Calculations on an O atom (bonded to 1 In and 2 Zn; 1.63 Å from the defect) at interstitial H (charge -1; as a hydroxyl; nearest metals In at 2.4 Å, Zn at 2.5 Å, Ga at 2.6 Å, Zn at 2.9 Å and In at 3.0 Å) in a-InGaZnO4 with LAK on r2SCAN geometries (remark: such values missed their lab check; a learned potential made the glass; the structure isn't a minimum in HSE06; it may ionize in a larger cell; metals trap two of the electrons, and in HSE06 such forms are almost never as stable as charge +1; the sign means little, as η is near 1) yield a ¹⁷O QCC (C_Q) of -2.28 MHz.
Calculations on the etch step (*Si)2GeCl2 → the surface without it + GeCl2(g) (GeCl2 leaving; once the site has reacted with 1 Cl2; Ge in place of the reacting Si atom) on Si(100)-(2×1) slab fully Cl-capped at the dimers, one Cl per dimer atom (1.18 nm² surface cell) with r2SCAN+rVV10 (remark: this method missed its lab check on desorption; includes the strain of a crowded layer) yield a ΔE_rxn (to separated products) of 0.79 eV and a desorption energy of the product molecule of 0.39 eV.
With transition-state theory on rev-vdW-DF2//r2SCAN+rVV10, we obtain for the reaction Mo(CO)6 → Mo(CO)5* + CO at a full inhibitor layer of methanesulfonic acid (bound by MeSO3H + OH* → CH3SO3* + H2O; 3.4 per nm²) on amorphous SiO2 with 4.1 OH/nm² (surface cell area 1.45 nm², p = 10 Pa) (remark: not checked against measurements; one patch of a glass that a learned potential made; the slab has a lower form; with estimated vibrations) a log₁₀ of the net reaction rate per surface site (s⁻¹) at 150 °C, side reactions ignored of -21.1, a log₁₀ of the net reaction rate per surface site (s⁻¹) at 250 °C, side reactions ignored of -17.2 and a log₁₀ of the net reaction rate per surface site (s⁻¹) at 350 °C, side reactions ignored of -14.4.
Calculations on gaseous Rh(acac)(C2H4) (name: (acetylacetonato)(ethylene)rhodium) with ωB97X-D3(BJ) yield a Hirshfeld charge of the rhodium atom of 0.33 e, a total Hirshfeld charge of the acac fragment of -0.21 e and a Hirshfeld partial charge on the coordinated ethylene of -0.12 e.
With PBEsol, we obtain for polar orthorhombic (space group No. 29) ZrO2 co-substituted with Gd (3.12% of cation sites) and Ga (3.12% of cation sites) plus compensating O-site vacancies (1.56% of O sites) (zero pressure, single Zr30GdGaO63 SQS realization, lowest switching path found with all atoms free to move independently, 32 f.u.) (remark: not checked against measurements; its saddle is one of uniform reversal) a polarization reversal barrier of 21.1 meV per formula unit.
Calculations on the reaction O-H* + Hf(NMe2)4 → O-Hf(NMe2)3* + HNMe2 (first ligand exchange) on β-Ga2O3(010), hydroxylated, terminal OH 5.8 nm⁻², bridging OH 5.8 nm⁻² (1.37 nm² surface cell) with rev-vdW-DF2//r2SCAN+rVV10 (remark: r2SCAN+rVV10 missed its lab check on barriers; a barrierless path may exist; a lower path may exist; other bonds change too) yield an Ea (relative to the path's starting point) of 0.15 eV, an energy of the transition state above the separated reactants of -1.37 eV, a barrier for the back reaction of the adsorbed products of 0.86 eV and an effective energy barrier including the desorption step (largest climb from any state to any later state) of 0.82 eV.
Calculations on diffusion of the Si self-interstitial along the (011) twin boundary in C54 TiSi2 (with a the shortest axis and c the longest) with r2SCAN (remark: not checked against measurements) yield a migration activation energy Ea,m parallel to [100] of 0.61 eV, a migration activation energy Ea,m parallel to [01-1] of 0.43 eV, a lowest-direction migration energy relative to bulk of 0.37 eV and a migration barrier in the easiest direction minus the bulk's, plus the segregation energy of -0.75 eV.
Calculations on an ordered monolayer of the sulfonic acid C18H38O3S (R-SO3H → RSO3* + ½ H2, R = octadecyl) on bare Cu(100) (5.26 molecules per nm², 2 per cell) with rev-vdW-DF2 (remark: this kind of calculation missed its lab check) yield a film thickness from the topmost atom of the uncoated substrate to the topmost atom of the monolayer, ignoring hydrogen of 23.3 angstrom.